First-principles data

With PET-OMat-S (machine-learned potential), we obtain for AgCuAl₂ (space group I4̄m2, No. 119) a bulk elastic modulus of 88 GPa.